RuCoPtSi₆ (Cmcm, no. 63) by DFT (PBEsol) (remark: doubtful: it includes the strain energy of another functional's geometry) -> energy relative to the ordered I4mm structure -3.121 meV atom⁻¹
ordered PbZr₀.₅Ti₀.₅O₃ (P4mm, no. 99), P4mm order with 67% unlike pairs by PET-OMAD-S (machine-learned potential) -> energy relative to the ordered I4mm structure -7.008 meV atom⁻¹
Pb2HfSnO6 (P4mm), P4mm order with 33% unlike pairs by rev-vdW-DF2 -> energy relative to the ordered I4mm structure 10.14 meV atom⁻¹
Sr₄BiSb (Cmcm, no. 63) by PBE+D3(BJ) -> energy relative to the ordered I4mm structure 0.695 meV atom⁻¹
ordered Ba₀.₅Ca₀.₅HfO₃ (P4mm, no. 99), P4mm order with 67% unlike pairs by optB88-vdW (remark: doubtful: it includes the strain energy of another functional's geometry) -> energy relative to the ordered I4mm structure -1.203 meV atom⁻¹
In₄SbBi₃ (P4mm, no. 99) by PET-OMAD-S (machine-learned potential) -> energy relative to the ordered I4mm structure -0.246 meV atom⁻¹
YSc₂In₂N₅ (I4/mmm, no. 139) by DFT (PBE) -> energy relative to the ordered I4mm structure -9.109 meV atom⁻¹
BaSrTi2O6 (P4/mmm), P4/mmm order with 67% unlike pairs by DFT (r2SCAN) (remark: doubtful: it includes the strain energy of another functional's geometry) -> energy relative to the ordered I4mm structure -2.595 meV atom⁻¹
SrYCoO₄ (Cmmm, no. 65), Amm2 order with 67% unlike pairs by DFT (r2SCAN) (remark: doubtful: it includes the strain energy of another functional's geometry) -> energy relative to the ordered I4mm structure 47.73 meV atom⁻¹